Simulation summary

- Ga4SeS3 [P3m1], neutral Se vacancy, under -2.4% of biaxial strain in the (0001) plane, 32-atom cell: PBE+D3(BJ) theoretical widest gap near the Fermi level 0.700 eV, theoretical gap between filled and empty levels 0.700 eV
- Pd2LaSb2 [P4/nmm], point defect Ge(Sb) (5-fold site), doped with 6.25% germanium: WC density of states within about 0.4 eV of the Fermi level 0.420 states/eV per atom
- SnTiS4 [C2/m], atomically thin sheet, thickness 1 layer: r2SCAN+rVV10 ionization potential 6.64 eV
- InGa3Se4 [P3m1], neutral Se vacancy (site 2 of 4), 32-atom cell, from the pure elements: PBE+D3(BJ) defect formation energy 3.04 eV
- Cd2Hg2SeTe3 [R3m], (11-20) surface, 9.3 Å film: PBE surface energy 0.14 J/m²
- aluminum antimonide (100) [I-4m2], t_film = 8.2 Å: r2SCAN density of states within about 0.2 eV of the Fermi level 0.419 states/eV per atom
- BiSc2SbTe6, sheet: PBE (remark: doubtful) electron affinity 4.30 eV
- NbTaHfC3 [P3m1], neutral point defect Va(Nb), 24-atom supercell, referenced to the pure elements: PBE defect formation energy 5.70 eV
- MnTaSi4 [C2/m]: PET-OMat-S (machine-learned potential) bulk modulus 175 GPa
- Be2KBO3F2 [R32], point defect As(O), 1 out of 12: PBEsol net spin moment of the cell 1 μB, largest spin moment on one atom 0.182 μB
- BiSbSe3 (100) [Pnma], t_film = 17.4 Å: HSE06@PBE theoretical smallest direct gap 1.588 eV
- Sc3Al2N5 [R-3m], neutral Al vacancy, 40-atom cell, from the pure elements: AM05 (remark: doubtful: it includes the strain energy of another functional's geometry) defect formation energy 8.20 eV
- As4Se3S3, sheet: r2SCAN (remark: doubtful: it includes the strain energy of another functional's geometry) energy of mixing from As2S3 and As2Se3 as such sheets 1.822 meV/atom
- rock-salt hafnium mononitride: optB88-vdW density of states within about 0.4 eV of the Fermi level 0.314 states/eV per atom
- Heusler Ni2MnSn [Fm-3m], (110) surface, 6.3 Å film: LDA (remark: doubtful: it includes the strain energy of another functional's geometry) surface energy 1.66 J/m²
- CuAu-I-type PdMn, neutral point defect Va(Mn), 32-atom supercell: PBE density of states within about 0.4 eV of the Fermi level 0.493 states/eV per atom, spin polarisation near the Fermi level -0.68 %, net spin moment of the cell 4.514 μB, largest spin moment on one atom 3.899 μB
- zinc-blende Si0.5Ge0.5 (110), d_slab = 4.0 Å, hydrogen termination: PBE0@PBE theoretical band gap 3.61 eV [measured: Si0.5Ge0.5 (alloy, amorphous): optical gap 1.45 eV (film, hydrogenated a-Si,Ge:H, about 50 at.% Ge, glow discharge, Tauc plot)]
- CoFe3Ti4 [Im-3m]: PBE energy of formation -0.42 eV per atom
- AuPt (110) [P4/mmm], t_film = 6.0 Å: PBEsol (remark: doubtful: it includes the strain energy of another functional's geometry) surface energy 1.75 J/m²
- ordered Hf0.75Zr0.25O2 [Amm2]: PBEsol lattice constant a 3.572 Å, lattice constant b 7.143 Å, lattice constant c 10.29 Å, density 9.542 g/cm³, mean distance to the nearest neighbour 2.073 Å, mean distance from Hf to its 8 nearest neighbours 2.208 Å
- ordered Zr0.5Hf0.25Ti0.25O2 [P1]: CHGNet 0.3.0 (machine-learned potential) energy of mixing from ZrTiO4 and ZrHfO4 in the Pc structure 7.620 meV/atom
- LaPd2Ge2 [I4/mmm], (100) surface, 4.4 Å film: r2SCAN work function 4.08 eV
- LiBeAs, (100) film, about 9 Å thick (on the ordered crystal's own axes), with In for the outermost Li: PBEsol density of states within about 0.2 eV of the Fermi level 0.174 states/eV per atom
- ordered InSe0.25S0.75 [Pm]: PBE+D4 (remark: doubtful: the k-points may have missed a band edge, or a crossing of bands) theoretical widest gap near the Fermi level 0.885 eV, theoretical gap between filled and empty levels 0.885 eV
- AlIn2P3 [P3m1], neutral point defect Va(P) (next to 4 In), 24-atom supercell: r2SCAN (remark: doubtful: the moment doesn't fit the electron count, so bands are partly filled on this k-mesh) net spin moment of the cell 0.775 μB, largest spin moment on one atom 0.071 μB
- Zr5HfN6 [P-1], point defect Sc(Zr) (site 2 of 3), 1 out of 10: r2SCAN substitution energy -0.74 eV
- ScNbAlGaSb2 [Cm]: r2SCAN (remark: doubtful: it includes the strain energy of another functional's geometry) energy of mixing from ScNbGa2Sb2 and ScNbAl2Sb2 in the Amm2 structure 3.260 meV/atom
- rock-salt niobium monocarbide (001) [Fm-3m], t_film = 11.1 Å: WC density of states within about 0.2 eV of the Fermi level 0.358 states/eV per atom
- ZrTiPd2Sn2 [P-4m2]: r2SCAN theoretical band gap 0.56 eV
- LiO4I [I41/a], atomically thin sheet, 5-layer: PBEsol+D3 (remark: doubtful) hole mass (harmonic mean over directions) 5.744 m_e
- zinc germanium nitride (11-20) [R3m], t_film = 4.8 Å: PBE mean distance to the nearest neighbour 1.842 Å, distance between the film's outermost nuclei 3.652 Å, shortest distance between two atoms 1.756 Å
- B2NAs (010) [C2/m], t_film = 6.6 Å: PET-OMAD-S (machine-learned potential) surface energy 0.52 J/m²